Within r²SCAN, tetragonal HfO2 in P42/nmc with non-compensating O vacancies at 1.56% of the O sites (no external stress, supercell composition Hf32O63) (remark: not checked against measurements) is found to have a shortest cell edge in the pseudocubic setting of 5.055 Å, a middle pseudocubic lattice parameter of 5.055 Å and a max(apc, bpc, cpc) of 5.197 Å.

Within rev-vdW-DF2 with spin-orbit coupling, monolayer GaS on a polar monolayer of α-In2Se3-type Ga2S3 (1×1 on 1×1 cells, the polar layer strained to fit, the polar layer's dipole away from GaS, which lies on its sixfold side) (remark: not checked against measurements) is found to have an energy of the top of the valence band measured from the vacuum level on the upper side, at 0.25 of the distance from Γ to K of -6.326 eV, a layer 1 character of the valence-band maximum (bottom layer = 1) of 12 %, a layer 2 character of the valence-band maximum (bottom layer = 1) of 88 %, an E_CBM(Γ) − E_vac (top side) of -5.152 eV, a projected weight of the lowest-energy conduction band state on layer 1 from the bottom of 96 % and a projected weight of the lowest-energy conduction band state on layer 2 from the bottom of 4 %.

A substitutional Si impurity at the Pb site in macedonite (lead(II) titanate) was studied in DD-RSH-CAM (remark: a lower state may be missing), where its zero-phonon energy for hole capture at a centre of charge +1 equals 2.89 eV, its lattice relaxation energy for hole capture by the +1 charge state equals 1.91 eV, its average phonon energy for hole capture in charge state +1 equals 61 meV, its lower bound to the Huang-Rhys S factor for hole capture at a centre in charge state +1 equals 31.2, its classical activation barrier to radiationless hole capture at a centre of charge +1 equals 0.13 eV and its vertical emission energy for radiative hole capture by the +1 state equals 0.98 eV.

a bilayer of α-In2Se3 (fourfold side down) on α-In2Se3 (fourfold side up) with its upper layer shifted 5/12 of the cell's long diagonal from AcBbA AbBcA stacking (sites lettered from the bottom, anions in capitals, AcBbA BcCaB is at 1/3) was studied in r²SCAN+rVV10 (remark: not checked against measurements; a layer's own planes slip at some shifts, so it may keep its form only by symmetry), where its ΔE relative to AcBbA BcCaB stacking equals 10.07 meV per unit cell, its interlayer distance between facing atomic planes equals 3.189 Å and its electrostatic potential difference (vacuum above minus vacuum below) equals 0.2 mV.

Within GGA-PBEsol, an Al-rich APB in CsCl-structure IrAl, boundary plane (1 0 0), APB vector 1/2[1 -1 1] (remark: not checked against measurements) is found to have a specific energy of the antiphase boundary, referenced to an elemental aluminum reservoir of 0.672 J/m².

Within HISS, near-interface oxygen vacancy in a-HfO2/a-SiO2 (2.0 Å into the amorphous HfO2 from interface 1, total charge 0, reaction: among the atoms of the O vacancy + H2, a step that breaks Hf-H, Hf-O, Hf-H, Hf-O, Hf-O and Hf-H and forms Hf-O, Hf-H, Hf-O, Hf-O, Hf-O, Hf-O, Hf-H, Hf-H and O-Si) (remark: one path at one site in one model; may include a change elsewhere in the stack; not checked against measurements) is found to have a relative energy of the final state (zero: separated neutral site and H2 gas molecule) of -0.92 eV.

the gas-phase dissociation Ru(NH2)3 → Ru(NH2)2 + NH2 was studied in CCSD(T)//ωB97X-D3(BJ) (remark: not checked against measurements; a ground state's spin is unsure), where its 0 K bond dissociation energy equals 3.34 eV.

the elementary step CH3CH(O)CH2NCH* → CH3CH(O)CH2NC* + H* on the Ni-terminated (100) surface of δ-Ni2Si (axes b < a < c) was studied in harmonic transition-state theory on optB88-vdW//rev-vdW-DF2 (remark: the same calculation in rev-vdW-DF2 missed its lab check on barriers), where its 200 °C forward rate constant, log10(k/s⁻¹) equals 3.5, its 300 °C forward rate constant, log10(k/s⁻¹) equals 5.3, its 400 °C forward rate constant, log10(k/s⁻¹) equals 6.6 and its log10 of the reverse rate constant in s⁻¹ at 300 °C, per site at unit coverages equals 6.6.